Simulation summary

cubic TaIrAgAl (F-43m)
functional: MACE-MPA-0 (machine-learned potential)
atomic volume: 16 Å³ per atom

trigonal SbTe (P-3m1)
functional: optB88-vdW
atomic volume: 35 Å³ per atom

monoclinic BiS2 (C2/m), at p = 4 GPa
functional: PET-OMat-S (machine-learned potential)
atomic volume: 22 Å³ per atom

vacancy-ordered double perovskite Cs2HfBr6 (Fm-3m)
functional: r2SCAN meta-GGA
atomic volume: 37 Å³ per atom

rhombohedral Mg2Cu3SbO6 (R-3c), (10-10) in-plane biaxial strain of -2.4%
functional: MACE-MPA-0+D3(BJ) (machine-learned potential)
atomic volume: 12 Å³ per atom

monoclinic Ba2AcLaO4I2 (Pm), Amm2 site ordering, fraction of unlike pairs = 76%
functional: r2SCAN meta-GGA
atomic volume: 27 Å³ per atom

tetragonal Ni2Al3 (I4/mmm), uniaxial strain ∥ [100]: +2.4%
functional: GGA-PBEsol
atomic volume: 13 Å³ per atom

B20 PtAl (P213), uniaxial strain ∥ [001]: -2.4%
functional: MEAM (force field)
atomic volume: 14 Å³ per atom

tetragonal AuCu2Li (I-4m2)
functional: GGA-PBEsol
atomic volume: 13 Å³ per atom

NpAlGa (P63/mmc)
functional: PET-OMat-S (machine-learned potential)
atomic volume: 19 Å³ per atom

rhombohedral CdHgZn3O5 (R3m)
functional: GGA-PBEsol
atomic volume: 14 Å³ per atom

tetragonal Pd2AuTl (P42/mmc), at p = 4 GPa
functional: GGA-PBEsol
atomic volume: 17 Å³ per atom

tetragonal Ba2HgSe2F2 (P-4m2)
functional: HSE06 hybrid DFT
atomic volume: 25 Å³ per atom

orthorhombic RuCu2Al4 (Cmmm)
functional: HSEsol
atomic volume: 14 Å³ per atom

Sr2Cu3O5 (Cmmm), +2% biaxial strain in the (010) plane
functional: r2SCAN+SOC
atomic volume: 13 Å³ per atom

orthorhombic Ti12HfIn3 (Imm2), at p = 6 GPa
functional: r2SCAN meta-GGA
atomic volume: 17 Å³ per atom